Computed values

Within r2SCAN+rVV10, a NiMnSb (110) (F4̄3m)/TiCoSb (110) (F4̄3m) junction is found to have a shortest film–substrate distance of 2.53 angstrom and an interface dipole (ID) of 0.46 eV.

Within r2SCAN+rVV10, a FePt (100) (P4/mmm)/InN (101̄0) (P6₃mc) junction is found to have a shortest film–substrate distance of 2.09 angstrom and an interface dipole (ID) of 0.09 eV.

Cmcm ZrGe2(021) on P213 ZrOS(110) was studied in r2SCAN+rVV10, where its shortest film–substrate distance equals 2.08 angstrom and its interface dipole (ID) equals 0.13 eV.

Within r2SCAN+rVV10, a Cu (111) (Fm3̄m)/Y₂Si₂O₇ (110) (C2/m) junction is found to have a shortest film–substrate distance of 2.07 angstrom and an interface dipole (ID) of 1.05 eV.

a LaCd (110) (Pm3̄m)/K₃Sb (101̄0) (P6₃/mmc) junction was studied in r2SCAN+rVV10, where its shortest film–substrate distance equals 3.22 angstrom and its interface dipole (ID) equals 2.01 eV.

Within r2SCAN+rVV10, a Cu (110) (Fm3̄m)/BaTiO₃ (112̄0) (R3m) junction is found to have a shortest film–substrate distance of 1.94 angstrom and an interface dipole (ID) of 0.98 eV.

a PrPt₂ (100) (Fd3̄m)/InVO₄ (011) (Cmcm) junction was studied in r2SCAN+rVV10, where its shortest film–substrate distance equals 2.28 angstrom and its interface dipole (ID) equals -1.93 eV.

Within r2SCAN+rVV10, a Pd (100) (Fm3̄m)/Cu₂CdSnTe₄ (001) (I4̄2m) junction is found to have a shortest film–substrate distance of 2.54 angstrom and an interface dipole (ID) of 0.46 eV.

Within r2SCAN+rVV10, an InTe (111) (Fm3̄m)/CaAl₄O₇ (110) (C2/c) junction is found to have a shortest film–substrate distance of 2.17 angstrom and an interface dipole (ID) of 0.39 eV.

Within r2SCAN+rVV10, a NdB₆ (111) (Pm3̄m)/ZnSe (110) (F4̄3m) junction is found to have a shortest film–substrate distance of 2.15 angstrom and an interface dipole (ID) of -0.45 eV.

Within r2SCAN+rVV10, a LaLuO₃ (001) (Pnma)/Y₃Al₅O₁₂ (110) (Ia3̄d) junction is found to have a shortest film–substrate distance of 1.75 angstrom.

a Hf₅Te₄ (110) (I4/m)/HfS₃ (001) (P2₁/m) junction was studied in r2SCAN+rVV10, where its shortest film–substrate distance equals 2.49 angstrom and its interface dipole (ID) equals -1.16 eV.

an In (001) (I4/mmm)/HfO₂ (100) (Pca2₁) junction was studied in r2SCAN+rVV10, where its shortest film–substrate distance equals 2.41 angstrom and its interface dipole (ID) equals -0.35 eV.

Pnma TiSi(110) on P3121 GeO2(10-11) was studied in r2SCAN+rVV10, where its shortest film–substrate distance equals 1.78 angstrom and its interface dipole (ID) equals -0.38 eV.

Within r2SCAN+rVV10, a C (0001) (P6₃/mmc)/CrN (100) (Fm3̄m) junction is found to have a shortest film–substrate distance of 3.26 angstrom and an interface dipole (ID) of 0.46 eV.

Fm-3m Cu(100) on Pnna GeAsSe(001) was studied in r2SCAN+rVV10, where its shortest film–substrate distance equals 2.41 angstrom and its interface dipole (ID) equals -0.06 eV.